DFT results

Within RPBE//rev-vdW-DF2, the reaction SiH<sub>4</sub>(a) + Cl(a) → SiH<sub>3</sub>(a) + HCl(a) on Si-terminated (112) tetragonal MoSi<sub>2</sub> precovered to 8.1 Cl per nm² (surface cell area 1.24 nm²) (remark: the layer has a lower arrangement that the search missed; the barrier may be too high, as the path starts above the reactants' lowest state; the surface itself rearranges; the layer rearranges into a higher form than its reference, and a lower one may exist; may include a further rebuilding of the surface) is found to have a difference in gas-referenced transition-state energy between the covered and clean surfaces (covered − clean) of 2.56 eV.
dissociation of adsorbed Si<sub>3</sub>H<sub>8</sub> into SiH<sub>3</sub>SiH<sub>2</sub>SiH<sub>2</sub>* and H* on Si-terminated NbSi<sub>2</sub>(10-12) bearing 7.8 CH<sub>3</sub>O per nm² (surface cell area 1.53 nm²) was studied in optB88-vdW//rev-vdW-DF2 (remark: the same calculation in rev-vdW-DF2 missed its lab check on clean surfaces' barriers; the barrier may be too high, as the path starts above the reactants' lowest state; the surface itself rearranges; the layer rearranges into a higher form than its reference, and a lower one may exist; it binds differently on the clean surface), where its difference in gas-referenced transition-state energy between the covered and clean surfaces (covered − clean) equals 2.46 eV.
Within optB88-vdW//rev-vdW-DF2, Ir(hfac)(CO)<sub>2</sub>* → Ir(hfac)(CO)* + CO* on Ir(111) + 15.5 Zn/nm² (1.61 nm² cell, hfac: hexafluoroacetylacetonate) (remark: the same calculation in rev-vdW-DF2 missed its lab check on clean surfaces' barriers; it binds differently on the clean surface) is found to have a difference in gas-referenced transition-state energy between the covered and clean surfaces (covered − clean) of 2.50 eV.
Within r²SCAN+rVV10//rev-vdW-DF2, the reaction Rh(acac)(cod)* → Rh(cod)* + acac* on Rh(211) precovered with 1.1 acac per nm² (1.78 nm² cell, acac: acetylacetonate, cod: 1,5-cyclooctadiene) (remark: the same calculation in rev-vdW-DF2 missed its lab check on clean surfaces' barriers; the barrier may be far too high, as the path may not begin at the reactant's lowest pose; the clean surface was searched harder than the layer; the slab's lower magnetic state isn't used) is found to have a difference in gas-referenced transition-state energy between the covered and clean surfaces (covered − clean) of 1.45 eV.
Within rev-vdW-DF2, the reaction Ru(acac)2(CO)2* → Ru(CH3C(O)CC(CH3)O)(acac)(CO)2* + H* on Al-terminated RuAl(100) precovered with 4.3 C2H5 per nm² (1.61 nm² cell, acac: acetylacetonate) (remark: this method missed its lab check on clean surfaces' barriers; it binds differently on the clean surface) is found to have a difference in gas-referenced transition-state energy between the covered and clean surfaces (covered − clean) of 2.06 eV.
the reaction Ni(iPr-dad)2* → Ni(iPr-dad)* + iPr-dad* on Ni/Si-terminated NiSi(111) precovered with 7.8 Ni per nm² (1.54 nm² cell, iPr-dad: 1,4-diisopropyl-1,4-diazabutadiene) was studied in optB88-vdW//rev-vdW-DF2 (remark: the same calculation in rev-vdW-DF2 missed its lab check on clean surfaces' barriers; the clean surface's value is doubtful; DFT didn't follow the whole path; it binds differently on the clean surface), where its difference in gas-referenced transition-state energy between the covered and clean surfaces (covered − clean) equals -0.20 eV.
the reaction Ni(CH2CHCH2)2* → Ni(CH2CHCH2)(CH2CCH2)* + H* on Ni-terminated δ-Ni2Si(100) (axes b < a < c) precovered with 13.4 Si per nm² (1.05 nm² cell) was studied in RPBE//rev-vdW-DF2 (remark: the barrier may be far too high, as the path may not begin at the reactant's lowest pose; the surface itself rearranges; the clean surface was searched harder than the layer; DFT didn't follow the whole path; it binds differently on the clean surface), where its difference in gas-referenced transition-state energy between the covered and clean surfaces (covered − clean) equals 0.49 eV.
Within rev-vdW-DF2, SiH<sub>3</sub>N(CH<sub>3</sub>)<sub>2</sub>* → SiH<sub>2</sub>N(CH<sub>3</sub>)<sub>2</sub>* + H* on Si-terminated C54-TiSi<sub>2</sub>(111) with preadsorbed C<sub>6</sub>H<sub>6</sub> at 1.7 nm⁻² (surface cell area 1.82 nm²) (remark: this method missed its lab check on clean surfaces' barriers; the clean surface's cell may differ in width) is found to have a difference in gas-referenced transition-state energy between the covered and clean surfaces (covered − clean) of 0.00 eV.
Within RPBE//rev-vdW-DF2, the reaction Mo(CH2CHCH2)4* → Mo(CH2CHCH2)3* + CH2CHCH2* on Mo(110) precovered with 11.4 O per nm² (1.75 nm² cell) (remark: the layer has a lower arrangement that the search missed; it binds differently on the clean surface) is found to have a difference in gas-referenced transition-state energy between the covered and clean surfaces (covered − clean) of 3.42 eV.
the dissociation of adsorbed (CH3)2NNH2 to adsorbed N(CH3)2 and NH2 on the Ru(0001) surface with NH preadsorbed at a coverage of 9.8 nm⁻² (1.02 nm² cell) was studied in rev-vdW-DF2 (remark: this method missed its lab check on clean surfaces' barriers; the layer rearranges into a higher form than its reference, and a lower one may exist; it binds differently on the clean surface), where its difference in gas-referenced transition-state energy between the covered and clean surfaces (covered − clean) equals 1.53 eV.
the reaction Cu(hfac)2* → Cu(CF3C(O)CC(CF3)O)(hfac)* + H* on Al-terminated θ-CuAl2(001) precovered with 2.7 C2H5 per nm² (1.83 nm² cell, hfac: hexafluoroacetylacetonate) was studied in r²SCAN+rVV10//rev-vdW-DF2 (remark: the same calculation in rev-vdW-DF2 missed its lab check on clean surfaces' barriers; the surface itself rearranges; a lower path, on which other bonds change too, may exist; it binds differently on the clean surface; further bonds break past the saddle), where its difference in gas-referenced transition-state energy between the covered and clean surfaces (covered − clean) equals 0.58 eV.
Within rev-vdW-DF2, the AlH(CH<sub>3</sub>)<sub>2</sub>* → AlH(CH<sub>3</sub>)* + CH<sub>3</sub>* step on a mixed Al/Sc-terminated Al<sub>3</sub>Sc(111) slab carrying 5.2 co-adsorbed I per nm² (surface cell area 1.16 nm²) (remark: this method missed its lab check on clean surfaces' barriers; only an estimate, as no saddle converged; it binds differently on the clean surface) is found to have a difference in gas-referenced transition-state energy between the covered and clean surfaces (covered − clean) of 0.84 eV.
the reaction Co(iPr-amd)2* → Co(CH3CH(CH3)NC(CH2)NCH(CH3)CH3)(iPr-amd)* + H* on Si-terminated CoSi2(111) precovered with 6.1 Co per nm² (1.49 nm² cell, iPr-amd: N,N'-diisopropylacetamidinate) was studied in RPBE//rev-vdW-DF2 (remark: the program warned about an electronic state; the clean surface was searched harder than the layer; may be bound too weakly, as this method favours another spin; it binds differently on the clean surface), where its difference in gas-referenced transition-state energy between the covered and clean surfaces (covered − clean) equals -0.60 eV.
O elimination from adsorbed CO<sub>2</sub> to adsorbed CO on Si-terminated NiSi<sub>2</sub>(111) already carrying 7.8 CO/nm² (surface cell area 1.15 nm²) was studied in RPBE//rev-vdW-DF2 (remark: the layer has a lower arrangement that the search missed; the barrier may be too high, as the path starts above the reactants' lowest state; the surface itself rearranges; the layer rearranges into a higher form than its reference, and a lower one may exist; the layer is metastable), where its difference in gas-referenced transition-state energy between the covered and clean surfaces (covered − clean) equals 1.74 eV.
Within optB88-vdW//rev-vdW-DF2, H loss from Si<sub>3</sub>H<sub>8</sub>* to give SiH<sub>3</sub>SiHSiH<sub>3</sub>* and H* on the Si-terminated (110) facet of Mo<sub>3</sub>Si already carrying 8.9 Cl adatoms per nm² (surface cell area 1.35 nm²) (remark: the same calculation in rev-vdW-DF2 missed its lab check on clean surfaces' barriers; the saddle has no imaginary mode on a rigid slab; the layer rearranges into a higher form than its reference, and a lower one may exist; the barrier may be too low, as DFT didn't follow the whole path; the saddle is mainly another motion than the bond's breaking; it binds differently on the clean surface) is found to have a difference in gas-referenced transition-state energy between the covered and clean surfaces (covered − clean) of 3.58 eV.
Within rev-vdW-DF2, Al(CH<sub>3</sub>)<sub>2</sub>Cl(ads) → Al(CH<sub>3</sub>)<sub>2</sub>(ads) + Cl(ads) over Cp-precovered (3.7 per nm²) Al/Ni-terminated NiAl(110) (surface cell area 1.64 nm²) (remark: this method missed its lab check on clean surfaces' barriers; only an estimate, as no saddle converged; it binds differently on the clean surface; the clean surface's cell may differ in width) is found to have a difference in gas-referenced transition-state energy between the covered and clean surfaces (covered − clean) of 1.37 eV.